crystal & symmetry & case & functional & remark & result \\
\hline
AuPd$_5$Sr$_8$ & I-4, No. 82 & - & r²SCAN+SOC & doubtful: it includes the strain energy of another functional's geometry & enthalpy of formation -0.54 eV/atom \\
Al$_5$GaNi$_6$ & Cmmm, No. 65 & (010) face, 12.2 Å thin film & r2SCAN & - & E$_{vac}$ − E$_F$ 4.81 eV \\